DFT results

r2SCAN+rVV10 gives the (110) surface of Ta3N5 (space group Cmcm) a surface energy of 1.46 J/m². DFT-r2SCAN predicts that the (114) facet of NbP (space group No. 109) has a surface energy of 2.46 J/m². DFT-r2SCAN gives the (111) facet of L21 Fe2VAl (spin-paired calculation) (remark: may be polar) a surface energy of 3.89 J/m². DFT-r2SCAN gives the (221) facet of La8GaAl7O24 (space group No. 221) a surface energy of 2.05 J/m². DFT-r2SCAN predicts that the (012) facet of Ni2Pb3Bi4 (space group No. 31) (spin-paired calculation) has a surface energy of 0.21 J/m². r2SCAN+rVV10 gives the (20-1) facet of BaAg2SiSe3S (space group No. 8) (remark: may be polar) a surface energy of 0.73 J/m². r2SCAN+rVV10 gives the (01-11) facet of BaPb2TeSe2 (space group No. 164) a surface energy of 0.45 J/m². r2SCAN+rVV10 predicts that the (101) surface of LaCuAs2 (space group P4/nmm) has a surface energy of 1.14 J/m². DFT-r2SCAN gives the (10-10) surface of HfTaSi (space group P-62m) a surface energy of 2.34 J/m². r2SCAN+rVV10 predicts that the (100) surface of SbPO4 (space group P21/m) has a surface energy of 0.29 J/m². DFT-PBEsol predicts that the (10-12) facet of NiPdGe (space group No. 194) (spin-paired calculation) (remark: perhaps lowered by a distortion) has a surface energy of 1.41 J/m². r2SCAN+rVV10 predicts that the (110) facet of Hg5In2S8 (space group No. 119) has a surface energy of 0.44 J/m². DFT-PBEsol gives the (331) facet of W3Os2SiC (space group No. 227) a surface energy of 3.05 J/m². DFT-r2SCAN predicts that the (130) facet of ThGe2 (space group No. 63) has a surface energy of 0.98 J/m². r2SCAN+U predicts that the (0001) surface of Ca4Fe14O25 (space group R32) has a surface energy of 1.43 J/m². DFT-r2SCAN gives the (2-1-13) facet of InAlO3 (space group No. 148) a surface energy of 1.51 J/m². DFT-r2SCAN predicts that the (112) surface of Mg11V10O21 (space group Cm) (remark: may be polar) has a surface energy of 1.96 J/m². DFT-r2SCAN predicts that the (103) facet of AcCo2Si2 (space group No. 129) has a surface energy of 1.19 J/m². DFT-r2SCAN predicts that the (221) surface of LiPdAl2 (space group Fm-3m) has a surface energy of 1.26 J/m². DFT-r2SCAN gives the (103) facet of SrIr2As2 (space group No. 139) a surface energy of 0.63 J/m². DFT-r2SCAN predicts that the (11-22) facet of Pt2Ge (space group No. 194) (remark: perhaps lowered by a distortion) has a surface energy of 1.34 J/m². DFT-r2SCAN gives the (121) facet of Al5Si18C20PN4 (space group No. 6) (remark: may be polar) a surface energy of 3.22 J/m². DFT-r2SCAN predicts that the (110) surface of Ni2TiSn (space group P4/mmm) (no spin) has a surface energy of 1.01 J/m². DFT-r2SCAN gives the (0001) facet of Mg3Ga2Te4O18 (space group No. 155) (remark: may be polar) a surface energy of 1.09 J/m². DFT-r2SCAN predicts that the (001) facet of Mg2CdZn2S5 (space group No. 119) has a surface energy of 0.71 J/m². DFT-r2SCAN predicts that the (134) facet of Ba3Sr6Mg6Cu6As4P8 (space group No. 12) has a surface energy of 0.78 J/m². DFT-r2SCAN predicts that the (010) facet of Tm3Pt3Ga8 (space group No. 71) has a surface energy of 1.35 J/m². DFT-r2SCAN predicts that the (10-17) facet of YBO3 (space group No. 167) has a surface energy of 1.11 J/m². DFT-r2SCAN gives the (110) facet of Ba2NiGe2 (space group No. 65) (spin-paired calculation) a surface energy of 0.51 J/m². DFT-r2SCAN predicts that the (211) facet of Ba2GaSbO6 (space group No. 225) has a surface energy of 1.20 J/m². r2SCAN+D4 gives the (100) facet of GeH2TeO6 (space group No. 1) a surface energy of 0.78 J/m². DFT-r2SCAN predicts that the (10-11) facet of Ta2MnAl3 (space group No. 166) has a surface energy of 2.14 J/m².